DFT results

Compound & Space group & Theory & Result & lab value \\
\hline
antifluorite Ca2Si & - & G0W0@r²SCAN & fast impact-ionisation onset E_onset (electrons, G0W0) 3.8 eV; calculated Eg (G0W0, as used in the ionization rates) 1.27 eV; G0W0 onset of fast hole-initiated impact ionisation 1.6 eV; G0W0 electron lifetime at 15 eV above the CBM 0.26 fs & Ca2Si (Pnma): band gap = 0.9 eV (298 K, from conductivity slope or optical absorption edge, not stated which) \\
In2TiSe5 & P-1 & G0W0@r²SCAN & fast impact-ionisation onset E_onset (electrons, G0W0) 2.7 eV; G0W0 onset of fast hole-initiated impact ionisation 2.5 eV; G0W0 electron lifetime at 15 eV above the CBM 0.52 fs; calculated Eg (G0W0, as used in the ionization rates) 1.02 eV & - \\